## WTe2, atomically thin sheet, +1.6% in-plane uniaxial strain perpendicular to the shortest lattice vector
DFT (PBE) results
ΔE vs. the undeformed cell: 2.469 meV atom⁻¹
σ_2D (uniaxial, tensile positive): 1.310 N/m

## Fe2CoNi (space group #47), under biaxial strain of +2% in the (001) plane
EAM (force field) results
ΔE vs. the undeformed cell: 7.658 meV atom⁻¹
mean in-plane stress σ_∥ (positive = tensile): 5.246 GPa